| formula | space group | case | method | remark | result |
|---|---|---|---|---|---|
| VSSe | P3m1 | - | PBE+D3(BJ) | - | density of states within about 0.2 eV of the Fermi level 0.757 states/eV per atom |
| spinel CdIn2O4 | Fd-3m | neutral In vacancy, 28-atom cell, from the pure elements | PBEsol | - | defect formation energy 8.83 eV |
| Ca3GeO | Imma | - | MACE-MPA-0 (machine-learned potential) | - | energy of formation -1.63 eV/atom |
| Zr4Se3S5 | P1 | - | r²SCAN+D3(BJ) | - | hole mass (harmonic mean over directions) 0.439 m_e; energy of mixing from ZrS2 and ZrSe2 in the P21/c structure 17.77 meV/atom |
| Mg3Bi | Pm-3m | - | PBEsol+D3(BJ) | - | density of states within about 0.2 eV of the Fermi level 0.375 states/eV per atom; mean Fermi velocity 10.31 10⁵ m/s |
| ordered Ge1.5Si1.5N4 | Cc | indium substitutional on germanium (site 3 of 3), on 1 of 6 sublattice sites | PBEsol | doubtful | net spin moment of the cell 0.000 μB; largest spin moment on one atom 0.000 μB |
| TaZrS4 | P2/m | neutral Ta-on-Zr antisite, 24-atom cell | PBE+rVV10L | - | density of states within about 0.4 eV of the Fermi level 0.403 states/eV per atom |
| A15 triniobium tin | - | neutral niobium vacancy, 32-atom simulation cell, Nb-rich chemical potentials | PBEsol | - | defect formation energy 2.12 eV |
| (010) ordered In0.5Ga0.5N surface | Pmc21 | 11.7 Å slab | PW91 | - | electron affinity 4.39 eV |
| ordered In0.5Ga0.5Se | R3m | freestanding sheet, 4-layer stack | HSE06@PBE | doubtful | electron affinity 4.21 eV |
| (110) L10 NiPt surface | P4/mmm | 7.7 Å slab | LDA (VWN) | - | net moment 0.48 μB/atom |
| scandium fluoride | Pm-3m | neutral fluorine vacancy, cell size N_atoms = 32 | r2SCAN | - | net spin moment of the cell 1 μB; largest spin moment on one atom 0.213 μB |